Q: What does r²SCAN give for TlCuTeS₃ (Cmcm)?
A: The energy of formation is -0.16 eV per atom.

Task: estimate the r2SCAN+U result for BaNi(CO3)2 (R-3m).
Answer: energy of formation -1.98 eV per atom